When the In<sub>x</sub>Ga<sub>1−x</sub>As (x = 0.125)/In<sub>x</sub>Ga<sub>1−x</sub>P (x = 0.5) heterojunction, pseudomorphic on In<sub>0.125</sub>Ga<sub>0.875</sub>As(001) is calculated with HSE06 + SOC, the conduction-band edge of In<sub>0.5</sub>Ga<sub>0.5</sub>P above that of In<sub>0.125</sub>Ga<sub>0.875</sub>As is 0.338 eV, the valence-band edge of In<sub>0.125</sub>Ga<sub>0.875</sub>As above that of In<sub>0.5</sub>Ga<sub>0.5</sub>P is 0.447 eV, the computed band gap E<sub>g</sub> of In<sub>0.125</sub>Ga<sub>0.875</sub>As is 1.05 eV and the computed band gap E<sub>g</sub> of In<sub>0.5</sub>Ga<sub>0.5</sub>P is 1.84 eV.
We ran r2SCAN+rVV10 on 4H SiC(10-10) with a BP(100) overlayer, lattice match 3 and found that its ideal work of separation is 3.39 J m-2, its minimum distance across the interface d<sub>min</sub> is 1.76 angstrom and its interface dipole potential is -0.0729 eV.